First-principles data

trigonal HfSiO4 in P-3m1 / PBE / directionally averaged hole effective mass (harmonic mean) 1.379 m_0
monoclinic ordered W0.5Mo0.5S0.75Se1.25 in Cm / r²SCAN+D3(BJ) / directionally averaged hole effective mass (harmonic mean) 0.819 m_0
orthorhombic SnCs2Br3I3 in Fmm2, +3% shear strain between [001] and [010] / MS2 (remark: doubtful) / directionally averaged hole effective mass (harmonic mean) 0.742 m_0
orthorhombic BaSi6N8 in Imm2, -0.5% biaxial strain in the (100) plane / r²SCAN / directionally averaged hole effective mass (harmonic mean) 1.744 m_0 / strain energy 0.837 meV atom⁻¹ / average in-plane stress (σxx + σyy)/2 (tensile > 0) -1.961 GPa